First-principles data

V_O defect in amorphous In-Ga-Zn oxide, In/Ga/Zn = 5/1/3, model 4 (168 atoms/cell)
functional: HSE06 (relaxed in HSE06) + transition-state theory with r2SCAN prefactors
remark: a learned potential made the glass; not checked against measurements; corrected for the glass's own relaxation
log10 of the defect diffusion coefficient in cm²/s for charge state +2 at 100 °C: -24.7
log10 of the defect diffusion coefficient in cm²/s for charge state +2 at 200 °C: -19.7
log10 of the defect diffusion coefficient in cm²/s for charge state +2 at 300 °C: -16.5
log10 of the defect diffusion coefficient in cm²/s for charge state +2 at 400 °C: -14.2

H at an interstitial site in amorphous In-Ga-Zn oxide (In:Ga:Zn = 2:3:1 at. ratio), model 3 (174 atoms/cell)
functional: HSE06 (relaxed in HSE06) + transition-state theory with r2SCAN prefactors
remark: a learned potential made the glass; the activation energy is too high, to judge by measurements
lg(D / cm² s⁻¹) at 100 °C, Fermi level at EC, with trapping at charge -1: -16.9
lg(D / cm² s⁻¹) at 200 °C, Fermi level at EC, with trapping at charge -1: -13.8
lg(D / cm² s⁻¹) at 300 °C, Fermi level at EC, with trapping at charge -1: -11.7
lg(D / cm² s⁻¹) at 400 °C, Fermi level at EC, with trapping at charge -1: -10.2